Tetrakis(dimethylamido)titanium adsorbed on bare Ru(0001) (1.01 nm² cell) was studied in optB88-vdW//r2SCAN+rVV10 (remark: not checked against measurements; crowded by its periodic images), where its adsorption energy of the intact molecule, negative when bound equals -2.98 eV.
An O-site vacancy (V$_{\mathrm{O}}$) in magnesium monoxide (charge +1, spin 1/2, about Oh symmetry, nucleus: Mg with 5 O at 2.01 to 2.09 Å, with the most spin, mean of 6 alike) was studied in r2SCAN on HSE06 geometries, where its ²⁵Mg nuclear quadrupole coupling constant equals 5.54 MHz and its local spin population from Voronoi analysis equals 0.121 electrons.
The reaction Sn* + SiCl4(g) → [1 Si in Sn's place]* + SnCl4(g) at a top Sn atom (originally bonded to 5 O) on pristine rutile SnO$_2$(110) (1.29 nm² cell) was studied in ωB97M-V//r2SCAN+rVV10 (remark: not checked against measurements; sensitive to the slab's thickness), where its ΔE of the conversion reaction equals -0.43 eV.
An O atom (neighbours Ga at 1.91 Å (which has 4 O), Ga at 1.95 Å (4 O), In at 2.23 Å (5 O), In at 2.30 Å (4 O); 2.88 Å from the defect) at an O vacancy (charge +1; the missing O was bonded to 3 In and 1 Ga; nearest metals In at 2.4 Å, In at 2.4 Å, In at 2.6 Å, Ga at 2.9 Å and Zn at 3.1 Å) in a-In–Ga–Zn–O with cation ratio In:Ga:Zn = 1:2:1 was studied in HSE06 on r2SCAN geometries (remark: a learned potential made the glass; it may ionize in a larger cell; this form is never the stable one in HSE06), where its N$_s$↑ − N$_s$↓ in the atom's PAW sphere equals 0.016 electrons and its p-orbital spin population in the atom's PAW sphere equals 0.062 electrons.
Within PBE0-D3(BJ)//ωB97X-D3(BJ), the gas-phase oxidative addition Ir(acac)(CO)2 + N2H4 → Ir(acac)(NH2)2(CO)2 (acac: acetylacetonate) (remark: the same calculation in ωB97M-V missed its lab check on transition metals' reaction enthalpies) is found to have a ΔH$_r$(T = 298 K) of -21.2 kJ/mol.
Within B3LYP-D4/C-PCM with no outer waters, aqueous [Ni(H2NSO3)(H2O)5]⁺ (octahedral, triplet, ligand bound by 1 amide N; ligand, in any protonation state: sulfamate) (remark: a structure keeps a stray imaginary mode) is found to have a d(O–H) of the most positively charged hydrogen of 0.971 Å, a ZPE of 439.3 kJ/mol and a nickel coordination number (CN) of 6.
Within PBE0-D3(BJ) on r2SCAN+rVV10 geometries, the reaction Si-H + H2S → Si-SH + H2 of one molecule with one Si-H bond in hydrogenated amorphous silicon nitride (SiN:H) with 20% H (modelled as Si44N62H26) (at one 1.48 Å bond picked for a low product, with the attacked Si bonded to 1 H and 3 N, and the leaving H to 1 Si) (remark: not checked against measurements; the glass is a bond-switching model) is found to have a reactant complex energy with respect to the isolated molecule and the empty glass of -0.75 eV.
the formation of [Cd(NO$_3$)$_2$(H$_2$O)$_4$] from [Cd(NO$_3$)(H$_2$O)$_5$]⁺ and NO$_3$⁻ in aqueous solution with loss of H$_2$O (ligand, in any protonation state: nitrate) was studied in ωB97M-V/C-PCM//B3LYP-D4 with no outer waters (remark: the same calculation in ωB97M-V/SMD missed its lab check), where its log10 K$_{assoc}$ at T = 25 °C equals 2.4.
polar orthorhombic (Pca21) Hf0.5Zr0.5O2 with Ge on 3.12% of the cation sites and uncompensated vacancies on 1.56% of the O sites (stress-free, one quasi-random Zr16Hf15GeO63 cell) was studied in r2SCAN+rVV10, where its ECN(Ge) equals 3.5, its average bond length of Ge equals 2.025 Å, its ECN(Hf) equals 6.7, its average bond length of Hf equals 2.128 Å, its ECN(Zr) equals 6.7 and its average bond length of Zr equals 2.143 Å.
A gain peak (mostly the rock of CH3 bonded to N; the lower in wavenumber of 2 such) in the infrared difference spectrum (after less before, reacting groups only, field normal to the surface, 20 cm-1 line width) of the step N-H* + SiMe2(NMe2)2 → N-SiMe(NMe2)2* + CH4 on β-Si$_3$N$_4$(0001) surface terminated with 6.0 NH$_2$ and 6.0 NH per nm² (1.5 nm² cell) was studied in r2SCAN+rVV10 (remark: such values missed their lab check in r2SCAN+rVV10; the product may have lower forms), where its harmonic frequency ω equals 1090 1/cm.
The ligand transfer O* + SO2Cl2 → O-SO2Cl* + Cl*, which hands Cl to a top Hf atom (originally bonded to 6 O) on bare monoclinic HfO2(-111) (1.31 nm² cell) was studied in ωB97M-V//r2SCAN+rVV10 (remark: not checked against measurements), where its binding energy of the reactant on the surface before reaction (negative if bound) equals -0.94 eV.
the gas-phase reaction SiH3F → SiH2 + HF was studied in ωB97M(2)//PBE0-D3(BJ) (remark: not checked against measurements), where its enthalpy of activation at 298 K (one step) equals 367.8 kJ/mol.
the gas-phase reaction Ti(OMe)3(OiPr) → Ti(OMe)2(OiPr) + OMe was studied in a collision-limit estimate on ωB97M-V//PBE0-D3(BJ) (remark: not checked against measurements; unsure, as CCSD(T) disagrees), where its common logarithm of an upper bound on the high-pressure-limit rate constant in s⁻¹ at 200 °C equals -21.1, its common logarithm of an upper bound on the high-pressure-limit rate constant in s⁻¹ at 300 °C equals -13.8 and its common logarithm of an upper bound on the high-pressure-limit rate constant in s⁻¹ at 400 °C equals -8.8.
Within PBEsol, a free-standing 0.8 nm thick (110) film of CoAl [Pm-3m] (4 atomic layers, with 8.9 H atoms/nm² adsorbed in an ordered layer on the top face) (remark: not checked against measurements) is found to have a hydrogen adsorption energy ΔE$_{ads}$ per adatom (referenced to ½ H$_2$, negative if favorable, without zero-point correction) of -0.92 eV.
The reaction Hf(NMe2)4 → Hf(NMe2)3* + NMe2* (Hf(NMe2)4 = tetrakis(dimethylamido)hafnium) on clean CoSi$_2$(111) terminated by a Si-Co-Si trilayer (1.10 nm² cell, gas at 10 Pa) was studied in transition-state theory on optB88-vdW//r2SCAN+rVV10 (remark: r2SCAN+rVV10 missed its lab check on sticking probabilities; crowded by its periodic images), where its log10(k/s⁻¹) from the adsorbed state at 250 °C equals 8.0.
Within optB88-vdW//r2SCAN+rVV10, the reaction [C6H4N3]* + Mo(CO)6 → [C6H4N3]Mo(CO)5* + CO at a full inhibitor layer of benzotriazole (bound by benzotriazole + OH* → C6H4N3* + H2O; 3.6 per nm²), less one molecule per cell, on amorphous Al2O3 with 7.2 OH per nm² (1.11 nm² cell) (remark: not checked against measurements; an unconfirmed saddle; one patch of a glass that a learned potential made; the slab has a lower form) is found to have a transition-state energy referenced to the reactants at infinite separation of 0.52 eV and an activation barrier from the adsorbed state of 1.53 eV.
An O atom (neighbours Zn at 1.98 Å (which has 4 O), Zn at 2.00 Å (4 O), In at 2.04 Å (4 O); 3.4 Å from the defect) at interstitial H (charge -1; as H on metal; nearest metals Zn at 1.6 Å, In at 2.0 Å, Zn at 3.0 Å, Ga at 3.1 Å and Zn at 3.2 Å) in a-In–Ga–Zn–O with cation ratio In:Ga:Zn = 5:1:6 was studied in r2SCAN (remark: such values missed their lab check; a learned potential made the glass; usually not the lowest form at this charge), where its nuclear quadrupole coupling constant C_Q of ¹⁷O equals -5.50 MHz and its η$_Q$ equals 0.67.
Within CCSD(T)//ωB97X-D3(BJ), the gas-phase dissociative ionization e⁻ + AsMe2(iPr) → AsMe(iPr)⁺ + CH3 + 2 e⁻ (remark: not checked against measurements) is found to have a thermochemical reaction threshold ΔE(0 K) of 10.22 eV.
The etch reaction SrF2(s) + 2 H2(g) → SrH2(g) + 2 HF(g) of bulk SrF2 [Fm-3m] was studied in HSE06-D3(BJ)//r2SCAN+rVV10 (remark: only r2SCAN+rVV10 has a lab check's verdict), where its overall reaction energy per atom removed equals 8.90 eV.
Within RPBE, interstitial O at the coincidence interface of B20 CoSi(001) with O-terminated α-quartz SiO2(0001) (one solute atom per 1.54 nm², matched at 8:7 surface cells, rotated by 0°, SiO2 strained by 2.9% and 1.8%) (remark: the same calculation in r2SCAN missed its lab check; an idealized interface, with no sites tried inside the SiO2; the partner has distorted; the host has moments that may be an artifact; the interface was relaxed in a higher electronic state; the conductor would break within itself first; the fracture surfaces are metastable; the bare oxygen-rich face may have a lower form) is found to have a Rice-Wang change in work of separation per solute atom, solute on the CoSi fracture surface (negative if embrittling) of -0.57 eV.
the metathesis reaction MoO$_2$Cl$_2$ + BH$_3$ → MoH(O)$_2$Cl + BH$_2$Cl in the gas phase was studied in CCSD(T)//ωB97X-D3(BJ) (remark: not checked against measurements), where its ΔH$_r$(T = 298 K) equals 30.8 kJ/mol.
Interstitial B (B$_{\mathrm{i}}$) in Al$_7$GaN$_8$ [Cm, #8] (an ordered alloy) was studied in r2SCAN (remark: the spin is unsure; a lower state may be missing), where its no. of unpaired electrons for defect charge +3 equals 0.0, its no. of unpaired electrons for defect charge +2 equals 1, its no. of unpaired electrons for defect charge +1 equals 0.0, its no. of unpaired electrons for defect charge 0 equals 1, its no. of unpaired electrons for defect charge -1 equals 0.0 and its μ_B in the PAW sphere at defect charge state q = +2 equals 0.31 Bohr magnetons.
the gas-phase dissociative ionization e⁻ + InCpMe2 → InMe2 + Cp⁺ + 2 e⁻ was studied in ωB97M-V//ωB97X-D3(BJ) (remark: not checked against measurements), where its thermochemical reaction threshold ΔE(0 K) equals 10.90 eV.
Within r2SCAN-D4//ωB97X-D3(BJ), the gas-phase dissociative ionization e⁻ + BCl(NMe2)2 → B(NMe2)2 + Cl⁺ + 2 e⁻ (remark: not checked against measurements) is found to have a thermochemical reaction threshold ΔE(0 K) of 18.10 eV.
Within transition-state theory on r2SCAN-D4//PBE0-D3(BJ), the gas-phase reaction PH2(nPr) → PH3 + propene (remark: not checked against measurements) is found to have a decadic logarithm of k∞ in s⁻¹ at a temperature of 200 °C of -16.0, a decadic logarithm of k∞ in s⁻¹ at a temperature of 300 °C of -10.8 and a decadic logarithm of k∞ in s⁻¹ at a temperature of 400 °C of -7.1.
the aqueous transformation of the reactants H$_2$O$_2$ and Al(OH)$_2$(OAlF$_2$(H$_2$O))(H$_2$O) into the products AlF$_2$(OOH)(H$_2$O) and Al(OH)$_3$(H$_2$O) (undissociated molecules at 1 mol/L in pure water, no explicit solvent) was studied in r2SCAN-D4/SMD//B3LYP-D4 (remark: checked against only a few measurements), where its Gibbs free energy of reaction at 25 °C equals 58.9 kJ/mol.
the gas-phase EI fragmentation pathway AlCl(OSiH3) + e⁻ → Al(OSiH3) + Cl⁺ + 2e⁻ was studied in ωB97M-V//ωB97X-D3(BJ) (remark: not checked against measurements), where its thermochemical reaction threshold ΔE(0 K) equals 15.79 eV.
Within r2SCAN, an H atom (neighbours Zn at 1.65 Å (which has 4 O), Zn at 1.67 Å (3 O); nearest O at 2.68 and 2.70 Å) at an O vacancy holding one H (charge +1; as H on metal; the missing O was bonded to 2 Ga and 1 Zn; nearest metals Zn at 2.2 Å, Ga at 2.2 Å, Ga at 2.4 Å, Zn at 2.8 Å and Ga at 3.2 Å) in non-crystalline InGaZnO$_4$ (remark: such values missed their lab check, which had only other elements; a learned potential made the glass) is found to have a NQCC C_Q for ²H of 0.072 MHz and a η$_Q$ of 0.26.
Within rev-vdW-DF2, the reaction MoCl5(g) + 2 SiHCl3(g) + 9/2 H2(g) → MoSi2(s) + 11 HCl(g) (remark: this method missed its lab check, putting depositions too far uphill) is found to have a reaction energy (electronic) of 3.69 eV, a Gibbs reaction energy at 200 °C, all gases at 1 bar each of 1.41 eV, a Gibbs reaction energy at 300 °C, all gases at 1 bar each of 0.93 eV and a Gibbs reaction energy at 400 °C, all gases at 1 bar each of 0.47 eV.
Within r2SCAN with semicore states, a Ga atom (bonded to 4 O at 1.82 to 1.84 Å) in amorphous In-Ga-Zn oxide (In:Ga:Zn = 1:3:2) (defect-free, quenched sample 5) (remark: such values missed their lab check; a learned potential made the glass) is found to have a ⁷¹Ga quadrupole coupling constant (C_Q) of 6.9 MHz.
Within harmonic transition-state theory on rev-vdW-DF2, the reaction Al(dmap)I2* → AlI2* + dmap* on Al-terminated θ-CuAl2(001) (dmap: 1-dimethylamino-2-propoxide) (remark: this method missed its lab check on barriers; DFT didn't follow the whole path) is found to have a log₁₀ of the forward rate constant k$_f$ (s⁻¹) at 200 °C of 1.1, a log₁₀ of the forward rate constant k$_f$ (s⁻¹) at 300 °C of 3.3, a log₁₀ of the forward rate constant k$_f$ (s⁻¹) at 400 °C of 4.8, a log10 of the reverse rate coefficient in s⁻¹ per surface site at 300 °C, for unit coverages of the reacting species of 4.2 and a log10 of the fraction of gas-phase collisions with the surface that lead to reaction at 300 °C of 0.0.
Within HISS, an O vacancy near the interface of Al2O3 on GaN(0001) (2.7 Å into the amorphous Al2O3 from interface 1, the Ga face, (0001), of GaN against Al2O3, at a site bonded to 3 Al) (remark: one site in one model; shallow levels aren't counted; includes a wider rearrangement of the stack; a nearby site is lower; a lower state of another sort isn't counted; a lower structure may be missing) is found to have a thermodynamically stable charge state for E$_F$ at the GaN valence band maximum of 2 e and a q (E$_F$ at GaN CBM) of 0.00 e.